Simulation summary

| Crystal | Space group | Case | Method | Remark | Result |
|---|---|---|---|---|---|
| BaScIrO6 | P312 | (11-20) surface, 8.0 Å film | PBEsol | - | work function 5.8 eV |
| Y<sub>2</sub>Ge<sub>3</sub> | No. 71 | neutral vacant yttrium site (Va<sub>Y</sub>), supercell of 25 atoms | HSE06 | - | average DOS within approximately ±0.4 eV of the Fermi level 0.344 states/eV per atom |
| CuIrMo<sub>6</sub> | No. 200 | substitutional silver on the copper site (Ag<sub>Cu</sub>), 1 in every 4 substituted | GAM | - | average DOS within approximately ±0.4 eV of the Fermi level 1.032 states/eV per atom |
| YFe4As2 | P42/mnm | (100) surface, 7.1 Å film | r2SCAN | - | magnetization M 1.6 Bohr magnetons per atom |
| Tl2MnCl2Br4 | I4/mmm | neutral Cl-on-Mn antisite, 36-atom cell, from the pure elements | HSE06 | doubtful: it includes the strain energy of another functional's geometry | defect formation energy 7.6 eV |
| Hf<sub>3</sub>O | No. 182 | - | HSE06 | - | average DOS within approximately ±0.2 eV of the Fermi level 0.385 states/eV per atom |
| InGa2AlS6 | C2/c | neutral In-on-Al antisite, 40-atom cell | PBEsol | - | computed width of the largest electronic gap close to E<sub>F</sub> 1.286 eV; computed ε(lowest unoccupied) − ε(highest occupied) 1.286 eV |
| AgYS<sub>2</sub> | No. 5 | (100) face, slab thickness = 13.3 Å | LDA | - | electron affinity χ 4.5 eV |